{"formula": "Sr₄Pt₃Au", "sg": "Pmm2", "xc": "r²SCAN", "avg. Bader vol. (Sr) [Å^3]": 19.7, "avg. Bader vol. (Pt) [Å^3]": 34.5, "avg. Bader vol. (Au) [Å^3]": 34.0}
{"formula": "thallous chlorate (TlClO₃)", "sg": "R3m", "xc": "r²SCAN", "avg. Bader vol. (Tl) [Å^3]": 29.2, "avg. Bader vol. (Cl) [Å^3]": 10.8, "avg. Bader vol. (O) [Å^3]": 15.2}
{"formula": "EuYbH₂Br₂", "sg": "P4mm", "xc": "r²SCAN", "avg. Bader vol. (Eu) [Å^3]": 19.6, "avg. Bader vol. (Yb) [Å^3]": 16.9, "avg. Bader vol. (H) [Å^3]": 9.5, "avg. Bader vol. (Br) [Å^3]": 32.9}
{"formula": "Pb₂CrCl₆", "sg": "P2₁/c", "xc": "r2SCAN+U+rVV10", "avg. Bader vol. (Pb) [Å^3]": 23.7, "avg. Bader vol. (Cr) [Å^3]": 12.4, "avg. Bader vol. (Cl) [Å^3]": 26.6}
{"formula": "BaPdWO6", "sg": "P312", "xc": "r²SCAN", "avg. Bader vol. (Ba) [Å^3]": 25.8, "avg. Bader vol. (Pd) [Å^3]": 11.2, "avg. Bader vol. (W) [Å^3]": 8.8, "avg. Bader vol. (O) [Å^3]": 15.1}
{"formula": "C₆H₁₅N₃O₇", "sg": "C2/c", "xc": "r2SCAN+rVV10", "avg. Bader vol. (C) [Å^3]": 7.0, "avg. Bader vol. (H) [Å^3]": 4.2, "avg. Bader vol. (O) [Å^3]": 15.8, "avg. Bader vol. (N) [Å^3]": 10.3}
{"formula": "Cs2RbTl2Br7", "sg": "I4/mmm", "xc": "r2SCAN+rVV10", "avg. Bader vol. (Cs) [Å^3]": 41.4, "avg. Bader vol. (Rb) [Å^3]": 33.9, "avg. Bader vol. (Tl) [Å^3]": 22.5, "avg. Bader vol. (Br) [Å^3]": 42.0}
{"formula": "BaPF", "sg": "Cmcm", "xc": "r²SCAN", "avg. Bader vol. (Ba) [Å^3]": 24.6, "avg. Bader vol. (P) [Å^3]": 27.9, "avg. Bader vol. (F) [Å^3]": 14.8}
{"formula": "C₁₈H₈F₁₆I₂N₄", "sg": "P-1", "xc": "r2SCAN+rVV10", "avg. Bader vol. (C) [Å^3]": 7.6, "avg. Bader vol. (H) [Å^3]": 6.4, "avg. Bader vol. (N) [Å^3]": 14.2, "avg. Bader vol. (I) [Å^3]": 44.0, "avg. Bader vol. (F) [Å^3]": 14.1}
{"formula": "Cu₂Au₅", "sg": "C2/c", "xc": "r²SCAN", "avg. Bader vol. (Cu) [Å^3]": 11.3, "avg. Bader vol. (Au) [Å^3]": 17.9}
{"formula": "ordered CaMg₀.₅Zn₂.₅", "sg": "Cmcm", "xc": "r²SCAN", "avg. Bader vol. (Ca) [Å^3]": 15.4, "avg. Bader vol. (Mg) [Å^3]": 17.3, "avg. Bader vol. (Zn) [Å^3]": 23.6}
{"formula": "CaGa₂Te₄", "sg": "Cccm", "xc": "r2SCAN+rVV10", "avg. Bader vol. (Ca) [Å^3]": 15.9, "avg. Bader vol. (Ga) [Å^3]": 16.4, "avg. Bader vol. (Te) [Å^3]": 41.6}
{"formula": "ZnZr₄N₂S", "sg": "P-6m2", "xc": "r²SCAN", "avg. Bader vol. (Zn) [Å^3]": 23.9, "avg. Bader vol. (Zr) [Å^3]": 13.7, "avg. Bader vol. (N) [Å^3]": 12.7, "avg. Bader vol. (S) [Å^3]": 20.3}
{"formula": "NiPtTe₂", "sg": "P3m1", "xc": "r2SCAN+rVV10", "avg. Bader vol. (Ni) [Å^3]": 11.8, "avg. Bader vol. (Pt) [Å^3]": 20.8, "avg. Bader vol. (Te) [Å^3]": 28.5}
{"formula": "Ca₂Ir", "sg": "I4/mcm", "xc": "r²SCAN", "avg. Bader vol. (Ca) [Å^3]": 16.7, "avg. Bader vol. (Ir) [Å^3]": 42.0}
{"formula": "CaRh₂Ga₅", "sg": "Immm", "xc": "r²SCAN", "avg. Bader vol. (Ca) [Å^3]": 14.4, "avg. Bader vol. (Rh) [Å^3]": 21.5, "avg. Bader vol. (Ga) [Å^3]": 16.8}
{"formula": "nickel(II) perchlorate (Ni(ClO₄)₂)", "sg": "R-3", "xc": "r2SCAN+rVV10", "avg. Bader vol. (Ni) [Å^3]": 8.7, "avg. Bader vol. (Cl) [Å^3]": 5.4, "avg. Bader vol. (O) [Å^3]": 13.8}
{"formula": "YMg4Ir", "sg": "Pmma", "xc": "r²SCAN", "avg. Bader vol. (Y) [Å^3]": 21.5, "avg. Bader vol. (Mg) [Å^3]": 13.7, "avg. Bader vol. (Ir) [Å^3]": 56.3}
{"formula": "LiCa₂Fe₂N₃", "sg": "C2/c", "xc": "r²SCAN", "avg. Bader vol. (Li) [Å^3]": 3.3, "avg. Bader vol. (Ca) [Å^3]": 13.1, "avg. Bader vol. (Fe) [Å^3]": 15.5, "avg. Bader vol. (N) [Å^3]": 16.2}
{"formula": "YPt₂Zn₃", "sg": "Immm", "xc": "r²SCAN", "avg. Bader vol. (Y) [Å^3]": 14.3, "avg. Bader vol. (Pt) [Å^3]": 24.3, "avg. Bader vol. (Zn) [Å^3]": 14.5}
{"formula": "ZrMnAl₂", "sg": "Cmcm", "xc": "r²SCAN", "avg. Bader vol. (Zr) [Å^3]": 16.0, "avg. Bader vol. (Mn) [Å^3]": 20.8, "avg. Bader vol. (Al) [Å^3]": 15.6}
{"formula": "ordered HgGe₀.₅Si₀.₅P₂", "sg": "I-4", "xc": "r²SCAN", "avg. Bader vol. (Hg) [Å^3]": 24.8, "avg. Bader vol. (Ge) [Å^3]": 16.7, "avg. Bader vol. (Si) [Å^3]": 9.1, "avg. Bader vol. (P) [Å^3]": 24.7}
{"formula": "Ba₂Co₉O₁₄", "sg": "R-3", "xc": "r2SCAN+U", "avg. Bader vol. (Ba) [Å^3]": 22.5, "avg. Bader vol. (Co) [Å^3]": 8.0, "avg. Bader vol. (O) [Å^3]": 11.0}
{"formula": "MgGa₅", "sg": "Cm", "xc": "r²SCAN", "avg. Bader vol. (Mg) [Å^3]": 6.6, "avg. Bader vol. (Ga) [Å^3]": 20.5}
{"formula": "NaSc(SeO₃)₂", "sg": "Pnma", "xc": "r²SCAN", "avg. Bader vol. (Na) [Å^3]": 9.8, "avg. Bader vol. (Sc) [Å^3]": 8.4, "avg. Bader vol. (Se) [Å^3]": 15.5, "avg. Bader vol. (O) [Å^3]": 15.6}
{"formula": "Y₂AgAl", "sg": "P4/mmm", "xc": "r²SCAN", "avg. Bader vol. (Y) [Å^3]": 17.5, "avg. Bader vol. (Ag) [Å^3]": 29.4, "avg. Bader vol. (Al) [Å^3]": 30.7}
{"formula": "Ag₃MnF₈", "sg": "R-3", "xc": "r2SCAN+U", "avg. Bader vol. (Ag) [Å^3]": 17.4, "avg. Bader vol. (Mn) [Å^3]": 6.3, "avg. Bader vol. (F) [Å^3]": 12.9}
{"formula": "Zr₄Ir₂N", "sg": "Fd-3m", "xc": "r²SCAN", "avg. Bader vol. (Zr) [Å^3]": 13.6, "avg. Bader vol. (Ir) [Å^3]": 26.5, "avg. Bader vol. (N) [Å^3]": 12.5}
{"formula": "Ba4PdP", "sg": "P2/m", "xc": "r2SCAN+rVV10", "avg. Bader vol. (Ba) [Å^3]": 50.1, "avg. Bader vol. (Pd) [Å^3]": 44.7, "avg. Bader vol. (P) [Å^3]": 42.9}
{"formula": "Ti2AuSi2", "sg": "P4/mbm", "xc": "r²SCAN", "avg. Bader vol. (Ti) [Å^3]": 10.3, "avg. Bader vol. (Au) [Å^3]": 22.3, "avg. Bader vol. (Si) [Å^3]": 16.2}
{"formula": "La₂MgZn₂", "sg": "P4/mbm", "xc": "r²SCAN", "avg. Bader vol. (La) [Å^3]": 27.0, "avg. Bader vol. (Mg) [Å^3]": 19.0, "avg. Bader vol. (Zn) [Å^3]": 31.1}
{"formula": "PdAu₂Bi", "sg": "P4/mmm", "xc": "r²SCAN", "avg. Bader vol. (Pd) [Å^3]": 17.4, "avg. Bader vol. (Au) [Å^3]": 20.6, "avg. Bader vol. (Bi) [Å^3]": 20.3}